Simulation summary

In1 Pd1 Sn2 (P3̄m1) by PBE → density of states within about 0.2 eV of the Fermi energy 0.407 states/eV per atom, avg. Fermi velocity vF 7.332 10⁵ m/s
CdZn4Se3Te2 (R3m), (11-20) surface, 8.3 Å film by PBEsol → conduction band minimum below the vacuum level 3.81 eV
Ag1 In5 Li2 (I4/mmm) by PET-OMat-S (machine-learned potential) → polycrystalline transverse sound velocity 1.489 km/s, Debye temperature from elastic constants 177.4 K
TiSiN2O (Cc) by PBEsol → volume per atom 14.1 Å³ per atom